Calculated properties

We ran AK13 on ScSbO4 (Cmmm, no. 65) and found that its average ε_∞ is 4.024 and its long-wavelength refractive index n_∞ averaged over polarisation directions is 2.006.

When Sr2HfS4 (Pbam) (+0.5% uniaxial strain along [010]) is calculated with r2SCAN, the lowest optical phonon frequency at Γ (imaginary shown as negative) is 20.23 1/cm, the average ε_∞ is 5.378 and the long-wavelength refractive index n_∞ averaged over polarisation directions is 2.319.